harmonic transition-state theory on r2SCAN+rVV10//rev-vdW-DF2 run on Rh(acac)2* + O* → Rh(CH3C(O)CHC(CH2)O)(acac)* + OH* on Rh(111), acac: acetylacetonate (remark: the same calculation in rev-vdW-DF2 missed its lab check on barriers; the slab's lower magnetic state isn't used) finished: log10 of the site-normalized forward rate constant in s⁻¹ at unit coverages, 200 °C = 3.6, log10 of the site-normalized forward rate constant in s⁻¹ at unit coverages, 300 °C = 5.3, log10 of the site-normalized forward rate constant in s⁻¹ at unit coverages, 400 °C = 6.4, log10 of the backward rate constant in site⁻¹ s⁻¹ at 300 °C and unit coverages = 2.6
r²SCAN run on alpha-quartz SiO2, Al replacing Si adjacent to B replacing Si, charge -1, C1 symmetry, local vibrational mode: the only one, in a phonon gap (remark: its lab check passed, but had no case like this; may lie within the host's longitudinal optical band) finished: ω_harm = 908 cm⁻¹, harmonic local-mode frequency with boron-10 substituted for the defect's boron-11 atom = 928 cm⁻¹, ω_harm (one nearby Si as ³⁰Si instead of ²⁸Si) = 902 cm⁻¹
ωB97M-V/SMD//B3LYP-D4 with 12 explicit outer waters run on [CrCl3(H2O)3] = [CrCl3(OH)(H2O)2]⁻ + H⁺ in aqueous solution (remark: this method missed its lab check; the method's mean absolute error on like measurements is 1.6 log units) finished: pK_a at 25 °C = 7.4, standard reaction free energy ΔG° at 25 °C = 42.1 kJ/mol
r2SCAN-D4//rev-vdW-DF2 run on gaseous Zn2Cl4 in the saturated vapor over solid ZnCl2, layered structure, space group P42/nmc, 2 formula units per primitive cell (remark: the same calculation in rev-vdW-DF2 missed its lab check on differences between like compounds; melting and decomposition are ignored) finished: mol. frac. at temp. where VP is 1 Torr = 0.017
r2SCAN+rVV10 run on substrate-free Hf0.5Zr0.5O2 film 2 cation layers thick, cut parallel to the (010) plane of the monoclinic P21/c crystal, Hf and Zr in alternate planes, bare (remark: the same calculation in HSE06 missed its lab check; it may have no barrier to the lower form; only metastable; the k-mesh can miss a band edge) finished: IP (bulk VBM, higher-vacuum-level side) = 7.71 eV, bulk-based ionization potential (IP) of the surface with lower E_vac = 7.46 eV
r2SCAN+rVV10 run on tetragonal PbTiO3 with a 180° domain wall parallel to (110), at -1% biaxial strain across the polar axis (remark: this method missed its lab check) finished: δDW (2ξ of tanh profile) = 2.5 Å
PBE0-D3(BJ) on r2SCAN+rVV10 geometries run on amorphous Y2O3, reaction Y-O + HF → Y-F + H-O of one molecule with one Y-O bond, at one 2.32 Å bond picked for a low transition state, with the attacked Y bonded to 6 O, and the leaving O to 3 Y at angles of 96° and 131° to the bond (remark: the same calculation in r2SCAN+rVV10 missed its lab check on reaction energies; a learned potential made the glass; other bonds change too; the search is unsure in glasses with a metal; the molecule falls apart with no barrier) finished: reaction energy relative to the gas-phase molecule and the pristine glass (negative = exothermic) = -2.08 eV
rev-vdW-DF2 run on CH3CC_ads → CH2CC_ads + H_ads on aluminum-terminated Al3Ti(110) (remark: not checked against measurements) finished: reaction energy at infinite separation of the adsorbed species = 0.32 eV
RPBE at r2SCAN's lattice run on diamond cubic Si in Fd-3m, #227, substitutional O dopant, charge +1, C2v symmetry, local vibrational mode: the 2nd highest of 2 finished: vibrational wavenumber in the harmonic approximation using a cell with 64 sites and a single k point = 527 cm⁻¹
PBE0-D3(BJ)//ωB97X-D3(BJ) run on electron-induced loss of a singly charged iodine cation from gas-phase MoClI leaving neutral MoCl and 2 free electrons (remark: not checked against measurements; includes a large, rough spin-orbit shift) finished: thermochemical threshold at 0 K = 13.02 eV
RPBE on r2SCAN+rVV10 geometries run on short-circuited metal-ferroelectric-metal capacitor of P4mm PbTiO3(001) with RuO2-terminated SrRuO3(001) as the metal, 17 cation planes thick, ending in PbO, cubic perovskite SrRuO3 strained to fit the film, abrupt single-domain model (remark: not checked against measurements; a band edge is near the Fermi level in r2SCAN+rVV10, so carriers may spill into the film) finished: out-of-plane electric field Ez inside the film (negative if antiparallel to P) = -3.7 MV/cm
transition-state theory on r2SCAN+rVV10 run on Ru (0001), bare, RuO4 adsorbed on a full inhibitor layer of hexanethiol (bound by HexSH → C6H13S* + ½ H2; 5.7 per nm²), less one molecule per cell,, 1.57 nm² cell, gas at 10 Pa (remark: not checked against measurements; with estimated vibrations) finished: log₁₀ of the equilibrium fractional surface coverage of the undissociated molecule at 250 °C, reactions excluded = 0.0
transition-state theory on rev-vdW-DF2//r2SCAN+rVV10 run on Mo (110), bare, Mo(C6H6)2 adsorbed on a full inhibitor layer of bis(dimethylamino)dimethylsilane (bound by SiMe2(NMe2)2 → SiC6H17N2* + ½ H2; 2.0 per nm²), less one molecule per cell,, 1.54 nm² cell (remark: not checked against measurements; a structure isn't fully relaxed; its electronic state is in doubt; the inhibitors move aside, over an unknown barrier; with estimated vibrations) finished: Arrhenius activation energy of molecular desorption at 250 °C = 2.60 eV, lg(k_des/s⁻¹), molecular desorption, T = 150 °C = -13.2, lg(k_des/s⁻¹), molecular desorption, T = 250 °C = -7.3, lg(k_des/s⁻¹), molecular desorption, T = 350 °C = -3.3
transition-state theory on rev-vdW-DF2//r2SCAN+rVV10 run on amorphous WO3 with 4.1 OH per nm² (a model of tungsten's native oxide), tricarbonyl(trimethylenemethane)ruthenium adsorbed on a full inhibitor layer of butylphosphonic acid (bound by BuPO3H2 + OH* → PC4H10O3* + H2O; 1.4 per nm²), less one molecule per cell,, 1.46 nm² cell, gas at 10 Pa (remark: not checked against measurements; one patch of a glass that a learned potential made; with estimated vibrations) finished: log₁₀ of the equilibrium fractional surface coverage of the undissociated molecule at 250 °C, reactions excluded = -8.5
ωB97M-V/SMD//B3LYP-D4 with 12 explicit outer waters and a learned potential's vibrations run on aqueous conversion of [In(C7H6N2)(OH)(H2O)4]²⁺ (octahedral, singlet, ligand bound by 1 ring N, protonated at ring N) to [In(C7H6N2)(OH)(H2O)5]²⁺ (pentagonal bipyramidal, singlet, ligand bound by 1 ring N, protonated at ring N), balanced by liquid water; ligand, in any protonation state: benzimidazole (remark: not checked against measurements; unsure by about 10 kJ/mol) finished: standard ΔG at 25 °C = 27.0 kJ/mol
ωB97M-V//ωB97X-D3(BJ) run on gas-phase dissociation SnH2(NMe3)⁺ → SnH(NMe3) + H⁺ (remark: not checked against measurements) finished: dissociation energy at 0 K = 9.25 eV
harmonic transition-state theory on optB88-vdW//rev-vdW-DF2 run on AlHCl_ads → AlCl_ads + H_ads on aluminum-terminated RuAl(100) (remark: the same calculation in rev-vdW-DF2 missed its lab check on barriers) finished: log10 k_fwd (s⁻¹) at 200 °C = 4.9, log10 k_fwd (s⁻¹) at 300 °C = 6.3, log10 k_fwd (s⁻¹) at 400 °C = 7.4, log10 of the backward rate constant in site⁻¹ s⁻¹ at 300 °C and unit coverages = 10.5
HSE06 on r2SCAN+rVV10 geometries run on 180° wall between polar domains on the (21-30) plane of wurtzite BeO, an IDB* with a kink every 2½ cells, whose step moves those kinks (remark: not checked against measurements) finished: domain wall energy density = 233.1 mJ/m², areal energy barrier for rigid domain-wall motion by one step = 194.4 mJ/m²
r²SCAN run on amorphous In-Ga-Zn-O (In:Ga:Zn = 2:2:1), In atom (bonded to 5 O; 3.08 Å from the defect) at interstitial H (charge -1; as H on metal; nearest metals In at 1.9 Å, In at 2.0 Å, Ga at 2.6 Å, Ga at 3.1 Å and In at 3.1 Å) (remark: such values missed their lab check, which had only other elements; a learned potential made the glass; usually not the lowest form at this charge) finished: ¹¹⁵In nuclear quadrupole coupling constant (C_Q) = 291 MHz, EFG asymmetry parameter η = 0.32
ωB97M-V/SMD//B3LYP-D4 with no outer waters run on aqueous [Hf(C3H6NO2)(OH)3(H2O)] complex, distorted octahedral, singlet, ligand bound by 1 amine N and 1 carboxyl O; ligand, in any protonation state: β-alaninate finished: partial charge on Hf from IAO population analysis = 1.69 e, intrinsic atomic orbital charge on the β-alaninate ligand = -0.44 e, ⟨q_IAO⟩ of the OH ligands = -0.47 e, total IAO partial charge of the H₂O ligand = 0.18 e, net atomic charge of the most positive H from IAO population analysis = 0.439 e
a collision-limit estimate on ωB97M-V//PBE0-D3(BJ) run on gas-phase reaction BH → B + H (remark: not checked against measurements) finished: log10(k∞,max/s⁻¹) at 200 °C = -22.6, log10(k∞,max/s⁻¹) at 300 °C = -15.9, log10(k∞,max/s⁻¹) at 400 °C = -11.2
transition-state theory on rev-vdW-DF2//r2SCAN+rVV10 run on amorphous Si3N4 with surface densities of 4.3 NH2 and 4.3 NH per nm², reaction [C7H5O2]* + Ru(tmm)(CO)3 → [C7H5O2]Ru(tmm)(CO)2* + CO (Ru(tmm)(CO)3 = tricarbonyl(trimethylenemethane)ruthenium) at a full inhibitor layer of benzoic acid (bound by PhCOOH + NH2* → C7H5O2* + NH3; 4.3 per nm²), less one molecule per cell,, 1.16 nm² cell, gas at 10 Pa (remark: not checked against measurements; its edge-sharing tetrahedra may be unusually reactive; one patch of a glass that a learned potential made; the slab has a lower form; with estimated vibrations) finished: log10 of the net turnover frequency in s⁻¹ at 150 °C, neglecting competing reactions = -18.6, log10 of the net turnover frequency in s⁻¹ at 250 °C, neglecting competing reactions = -15.1, log10 of the net turnover frequency in s⁻¹ at 350 °C, neglecting competing reactions = -12.6
scalar-relativistic r2SCAN run on K–Hg pair (neutral atoms, isolated), lowest electronic state found, relative to the separate atoms (remark: not checked against measurements) finished: energy relative to the separated atoms at R = 2.2 Å = 2.894 eV, energy relative to the separated atoms at R = 2.4 Å = 1.543 eV, energy relative to the separated atoms at R = 2.6 Å = 0.770 eV, energy relative to the separated atoms at R = 2.8 Å = 0.333 eV, energy relative to the separated atoms at R = 3 Å = 0.093 eV, energy relative to the separated atoms at R = 3.25 Å = -0.052 eV
B2GP-PLYP-D3(BJ)//ωB97X-D3(BJ) run on dissociative electron capture by gaseous CrOCl2 to give CrOCl + Cl⁻ (remark: not checked against measurements; spin-contaminated) finished: thermochemical threshold at 0 K = 0.49 eV
HSE run on near-interface Si dangling bond backed by three N, Si3N4 on the polar faces of GaN, 5.1 Å into the amorphous Si3N4 from interface 2, the N face, (000-1), of GaN against Si3N4, total charge 0, reaction: Si• + HF → Si-F + H (remark: one path at one site in one model; the start was held apart, and is no minimum; the path dips below its start; not checked against measurements) finished: initial-state energy relative to the isolated neutral dangling bond and gas-phase HF = -0.11 eV
PBEsol on HSE06 geometries run on 4H-SiC in P63mc, #186, Zn replacing Si, 4H polytype, charge 0, spin 1, on the hexagonal site of Si, about Cs symmetry, nucleus: C with 3 Si at 1.84 to 1.87 Å and 1 Zn at 2.08 Å, 3.36 Å from the atom with the most spin, mean of 2 alike finished: A_iso(¹³C) = 11.8 MHz, dipolar ¹³C hyperfine coupling constant T (A∥ = a_iso + 2T) = 12.4 MHz, Voronoi atomic spin population ρ = 0.288 electrons
LAK on r2SCAN geometries run on amorphous In-Ga-Zn-O (In:Ga:Zn = 3:1:1), In atom (bonded to 5 O; 2.74 Å from the defect) at interstitial H (charge +1; as a hydroxyl; nearest metals In at 2.5 Å, Ga at 2.6 Å, In at 2.7 Å, In at 2.7 Å and In at 2.8 Å) (remark: such values missed their lab check, which had only other elements; a learned potential made the glass) finished: ¹¹⁵In nuclear quadrupole coupling constant (C_Q) = 174 MHz
r²SCAN run on amorphous InGaO_x (In/Ga = 1/2), Ga atom (neighbours O at 1.82, 1.83 and 1.88 Å; nearest metal Ga at 3.03 Å; 1.87 Å from the defect) with the most spin in its sphere at an O vacancy (charge +1; the missing O was bonded to 2 In and 1 Ga; nearest metals Ga at 1.9 Å, In at 2.1 Å, In at 2.4 Å, Ga at 3.0 Å and Ga at 3.4 Å) (remark: not checked against measurements; a learned potential made the glass; this method's Ga and In couplings were 30 to 70% too small in two measured radicals; the isotropic part lacks core polarization; this form is never the stable one in HSE06) finished: ⁶⁹Ga isotropic hyperfine coupling constant = 955 MHz, ⁶⁹Ga principal hyperfine coupling (smallest in magnitude) = 904 MHz, intermediate-magnitude principal component of the gallium-69 hyperfine interaction = 909 MHz, gallium-69 principal hyperfine parameter A of largest magnitude = 1051 MHz
LAK on r2SCAN geometries run on amorphous Ga-Zn oxide (Ga:Zn = 2:1), O atom (bonded to 1 Ga and 2 Zn at 1.85 to 1.90 Å), defect-free, quenched sample 1 (remark: such values missed their lab check; a learned potential made the glass) finished: ¹⁷O quadrupole coupling C_Q (eQV_zz/h) = 4.69 MHz
r2SCAN + T-matrix and Boltzmann transport run on cubic InAs in F-43m, #216, Hf replacing In, charge +1, no free-carrier scattering, 1e20 defects/cm³ (remark: this method missed its lab check on dopants that give free carriers; the defect's scattering is probably a little low; the host's gap nearly or wholly closes in this functional) finished: mean phonon-defect scattering rate at 0.5 THz (force-constant perturbation only) = 0.091 ns⁻¹, mean phonon-defect scattering rate at 1 THz (force-constant perturbation only) = 3.2 ns⁻¹, mean phonon-defect scattering rate at 1.5 THz (force-constant perturbation only) = 27 ns⁻¹, mean phonon-defect scattering rate at 2 THz (force-constant perturbation only) = 43 ns⁻¹
transition-state theory on r2SCAN+rVV10 run on a-HfO2 with a surface OH coverage of 6.7 per nm², reaction O-H* + Hf(OtBu)4 → O-Hf(OtBu)3* + tBuOH (Hf(OtBu)4 = tetrakis(tert-butoxo)hafnium) at a full inhibitor layer of bis(dimethylamino)dimethylsilane (bound by SiMe2(NMe2)2 + H* → SiC4H12N* + C2H7N; 1.7 per nm²), less one molecule per cell,, 1.19 nm² cell, gas at 10 Pa (remark: not checked against measurements; one patch of a glass that a learned potential made; with estimated vibrations) finished: log10 of the reverse rate constant in s⁻¹ at 250 °C = 10.3, log10 of the reaction probability at 250 °C = -1.1
r²SCAN run on W_Ga with added H near the a-Al2O3/a-InGaZnO4 interface, 6.7 Å into the amorphous InGaZnO4 from interface 1 (remark: one site in one model; shallow levels aren't counted; includes a wider rearrangement of the stack) finished: only stable charge state within the gap of amorphous InGaZnO4 = 4 e